Simulation summary

r2SCAN+rVV10 run on Fm-3m TaC(100) on F-43m AlAs(110) finished: shortest nearest-neighbour distance across the interface = 2.22 Å, interface dipole Δ = -1.09 eV
r2SCAN+rVV10 with HSE06 band edges run on ThS2 (100) with a Ni3P (100) overlayer (remark: this method failed a lab check: a barrier's change between two metals on one substrate) finished: Schottky barrier height for electrons = 0.0697 eV, Schottky barrier height for holes = 1.58 eV
DFT (r2SCAN) run on Y3SbO7 (Cmcm, no. 63) finished: in-plane strain for the best simple epitaxial match to the silicon (001) substrate = 3.7 %
DFT (r2SCAN) run on AlTaO4 (Pbcn) finished: in-plane strain for the best simple epitaxial match to the silicon (111) substrate = 13.9 %
r2SCAN+rVV10 run on Im-3m V(100) on Pm-3m SrZrO3(100) finished: shortest nearest-neighbour distance across the interface = 2.03 Å, interface dipole Δ = 1.68 eV
r2SCAN+rVV10 run on V3Sb (110) on a K2PtS2 (001) substrate, fit 3 (remark: this method failed a lab check: work of separation) finished: separation work = 1.17 J m-2
HSE06 with spin-orbit coupling where it matters, over all directions run on In3AlN4 (Cm) finished: average electron effective mass = 0.15 m0
r2SCAN with HSE06 band edges run on Ta3Ti gate electrode on amorphous SiO2 (remark: a learned potential made the glass; doubtful) finished: Schottky barrier height for holes = 5.29 eV